Computed values

clean Pt(111) surface, Ru atom (in C9H9O3Ru; bonded to 7 C, and to Pt of the surface) of the adsorbed product of the step Ru(dmbd)(CO)3 → C9H9O3Ru* + H* (Ru(dmbd)(CO)3 dissociates at a C-H bond of one of the diene's methyls; dmbd = 2,3-dimethylbutadiene), adsorbed at a surface density of 0.94 × 10¹⁴ per cm² | RPBE ΔSCF on r²SCAN+rVV10 geometries (remark: not checked against measurements; the program warned about the relaxation's electronic state; the product may have lower forms; less sure for a transition metal in a compound) | core-level Ru 3d5/2 binding-energy shift (relative to Ru bonded to 7 C in gaseous Ru(dmbd)(CO)3, after adding the adsorbate-free surface's work function): -1.17 eV
HfO2 (Pca21), F substituting for O, at the O site with 3 Hf neighbors (average distance 2.10 Å), spin moment 1 μB in the 0 charge state and 0 μB in the -1 charge state, with the 0 charge state in a metastable structure | r2SCAN (remark: one charge is never the lowest (negative U); from an extrapolated curve; such barriers missed their lab check, and real ones can be far lower) | classical electron trapping barrier from configuration-coordinate potential energy curves, defect charge 0 before capture: 0.10 eV | Marcus activation energy for electron capture by the defect in charge state 0: 0.11 eV